r²SCAN predicts that Ag3TaTe3Se (space group Pmn21) has a density of 6.51 g/cm³, an energy above competing phases of 119 meV/atom and a cohesive energy of 3.45 eV/atom.
r²SCAN gives the (112̄0) surface of AlCoFe₃Si₃ (space group #146) a surface energy of 2.23 J/m2.
r²SCAN predicts that Cu₃Mg (space group #160) has a volume of 13.5 Å³/atom.
HSE predicts that O₄Ra₂Sn (space group #139) has a computed band gap of 3.81 eV.
r²SCAN gives Al₄Na₂TaTi (space group #123) a shear modulus of 32 GPa and a Young's modulus of 81 GPa.
HSE predicts that Bi₂CaO₄ (space group #15) has a volume of 18.2 Å³/atom.
r²SCAN predicts that YPt3Cu6Au3 (space group Imm2) has a formation energy of -0.35 eV/atom.
r²SCAN predicts that Sc2C (space group P-3m1) has a bulk modulus of 82 GPa.
r²SCAN predicts that BaCs₄O₈SrTh₂ (space group #12) has a formation energy of -2.74 eV/atom.
r²SCAN gives Ca₄In₇O₁₆Rh (space group #6) a magnetic moment of 0.00 μB/atom.
r²SCAN gives Li2PrNdTe4 (space group P2/m) a volume of 31.3 Å³/atom.
r²SCAN+rVV10 predicts that HgMg₃Se₄ (space group #215) has a density of 4.58 g/cm³, an energy above competing phases of 31 meV/atom and a cohesive energy of 3.26 eV/atom.